Within r²SCAN ΔSCF on r²SCAN+rVV10 geometries, a surface Al atom (bonded to 3 N, and to O of the adsorbate; 1.7 Å below the adsorbate-free surface's top heavy atom) beside intact adsorbed EtOH on AlN(0001) slab with three F adatoms per four first-layer Al atoms (surface coverage 1.00 nm⁻²) (remark: its lab check passed, but had no case like this; the slab has an unscreened polarization field; a bond of the surface opens) is found to have a screening component of the substrate-referenced aluminum 2p3/2 binding-energy shift of 0.25 eV.